Simulation summary

According to DFT-r2SCAN, LuCuSe2 (R-3m) has a cell volume per atom of 27.4 Å³/atom.

At the MS-PBEl level, MoAu₂Cu intermetallic (P4mm) shows a D(E) averaged from about 0.2 eV below to about 0.2 eV above EF of 0.538 states/eV per atom.

According to PBEsol+SOC, Au2TiAl (Fm-3m) (on the lattice of Zr2TiAl) has a D(E) averaged from about 0.2 eV below to about 0.2 eV above EF of 0.673 states/eV per atom.

At the DFT-HSE06 level, sodium carbide (NaC) (Immm) shows a computed E_gap of 4.81 eV.

According to SevenNet-0 (machine-learned potential), NbAl₂ intermetallic (P6/mmm) (remark: doubtful: it relaxed to a cell whose proportions differ from the given one's by over 8%) has a cell volume per atom of 16.5 Å³/atom.

At the DFT-PBEsol level, Na2AgCl3 (Immm) (-2% biaxial strain in the (001) plane) (remark: without LO-TO splitting) shows a highest Γ-point phonon frequency of 225 cm^-1.

At the DFT-r2SCAN level, SeO₂ (P4₁2₁2) shows a mean electronic dielectric constant ε∞ of 4.564, a direction-averaged n(0) of 2.136 and an optical birefringence (extraordinary minus ordinary) of 0.113. Experimentally, SeO2 (P42/mbc) has a refractive index of 1.76 (at 589 nm) and a size of the birefringence of 0.03 (at 589 nm).

According to DFT-HSE06, BeZn₂STe₂ (P6₃mc) has a lowest zone-center optical phonon frequency (negative if imaginary) of 30.81 cm^-1.